B3LYP-D4/C-PCM predicts that the second intermediate in the aqueous cleavage of the Ti-N bond of TiF3-NHTi(OH)3 (a cluster model of the oxidised surface of a nitride of Ti) by HO2⁻ (keeping its O-O bond) (3 further explicit waters, etchant at 1 mol/L, a path on which the metal first binds the new group; at this point: with the bond whole and a new group other than water on the metal) has a d(Ti–N) for the bond to the leaving group of 2.174 Å.